Simulation summary

## tetragonal Rb2Cu2TiS4 (P42/mcm, no. 132), antisite titanium on the copper sublattice (Ti_Cu)
r²SCAN with HSE06 band edges results
unpaired-spin count for q = +2: 1
unpaired-spin count for q = +1: 2
unpaired-spin count for q = -1: 0.00

## delta′-LiAl3(100) surface (Pm-3m, no. 221), top layer half a plane of LiAl, then 2 Al
r2SCAN results
surface energy: 1.12 J/m²

## α-quartz SiO2 (P3221), As on Si's site next to As on Si's site
HSE06 results
remark: the host may rearrange around As_Si–As_Si(-2)
E_bind (Fermi energy at the conduction band edge, isolated defects minus complex): 0.53 eV

## monoclinic Ca4Nb2O9 (P21/c, no. 14), native calcium interstitial (Ca_i)
HSE06 results
remark: further charges may be stable
E(2+/1+) - E_VBM: 4.26 eV
E_CBM - E(2+/1+): 0.69 eV